Calculated properties

acetic acid adsorbed on amorphous SiO2 with 2.1 OSiMe3 and 2.1 OH per nm² (coverage 0.69 per nm², intact) was studied in r2SCAN+rVV10 (remark: one small patch, and a learned potential made the glass; the surface is metastable, as it has a lower form; at best metastable, as a reacted form is lower in r2SCAN+rVV10), where its shortest O-H···O hydrogen bond length, from surface H to acceptor O equals 1.78 Å, its maximum change in C–O bond length upon adsorption equals -0.025 Å, its maximum change in O–H bond length upon adsorption equals 0.013 Å and its largest Δr(C–C) upon adsorption equals -0.002 Å.
SiPh(OMe)3 adsorbed on β-Si3N4(0001) with 6.0 NH2 and 6.0 NH per nm² (coverage 0.67 per nm², intact) was studied in r2SCAN+rVV10, where its shortest hydrogen bond donated by surface N-H groups, H···O distance equals 2.07 Å.
Within r2SCAN+rVV10, acetic acid adsorbed on Si(100)-(2×1), with one NH2 and one H on each dimer, and every NH2 on the same side of the row (coverage 0.85 per nm², intact) (remark: at best metastable, as a reacted form is lower in r2SCAN+rVV10) is found to have a d_min(H···N) for O-H···N hydrogen bonds donated by the adsorbate of 1.67 Å, a maximum change in O–H bond length upon adsorption of 0.051 Å, a maximum change in C–O bond length upon adsorption of -0.030 Å and a maximum change in C–H bond length upon adsorption of 0.008 Å.
Within r2SCAN+rVV10, MeSO3H adsorbed on 4H-SiC(0001), with one OH on each top Si atom (coverage 1.02 per nm², intact) (remark: an idealized termination) is found to have a shortest H-bond length, O-H···O, measured from the adsorbate's H to the acceptor O of 1.59 Å, a maximum change in O–H bond length upon adsorption of 0.040 Å and a maximum change in S–O bond length upon adsorption of -0.034 Å.